DFT results

The (100) surface of Pb2CdS3 (Imm2) (10.6 Å film) was studied in DFT-PBEsol, where its surface formation energy equals 0.47 J/m².
Neutral C(i) in SnRh6Cr (P4/mmm) (pure-element reservoirs, 32-atom supercell) was studied in MACE-MPA-0 (machine-learned potential), where its defect formation enthalpy ΔH_f equals 0.53 eV.
YLaBC2 (I4mm) was studied in BEEF-vdW (remark: doubtful: it includes the strain energy of another functional's geometry), where its ΔE_f equals -0.41 eV/atom.
SnZnNa2S4 (I-42m) was studied in PET-MAD-S 1.6 (machine-learned potential), where its elastic modulus C44 equals 3.96 GPa and its VRH Poisson's ratio equals 0.397.
Sr(Ca) in Al3RhCa2 (R-3m) (1-in-8 replacement) was studied in PET-OMat-S (machine-learned potential), where its substitution energy equals 0.54 eV.
In2SiS3 (P-1) was studied in rVV10, where its lowest optical phonon frequency at Γ (imaginary shown as negative) equals 33.55 1/cm.
Within r2SCAN+D3(BJ)-ATM, Si(P) (site 2 of 2) in Ga6P5As (P31m) (1-in-15 replacement) is found to have a calculated maximum gap around the Fermi energy of 1.419 eV and a calculated energy separation between the highest filled and lowest empty states of 0.000 eV.
Within MACE-MPA-0+D3(BJ) (machine-learned potential), Be2Ge2PSb2As (P1) is found to have a transverse elastic wave velocity in the polycrystal of 2.579 km s⁻¹ and a Debye temperature from elastic constants of 309.6 K.
Within HSE06@PBE, Na(Li) in 2H-TaLiS2 (P6_3/mmc) (1-in-8 replacement) is found to have a calculated maximum gap around the Fermi energy of 1.060 eV and a calculated energy separation between the highest filled and lowest empty states of 1.060 eV.
Within DFT-HSE06, a thin (100)-oriented layer of AgCsBr2 (~10 Å thick, outermost Ag replaced by Au) is found to have a calculated energy gap of 3.47 eV.
D019 Co3Ti was studied in DFT-r2SCAN (remark: doubtful), where its magnetic moment per atom equals 0.80 μ_B/atom.
Ru(Mg) in magnesium dicarbide (P4_2/mnm) (1-in-16 replacement) was studied in DFT-r2SCAN, where its substitution energy equals 2.30 eV.